| formula | symmetry | method | bulk modulus [GPa] |
|---|---|---|---|
| rhombohedral RbSnAs | R3m | PBEsol | 27 |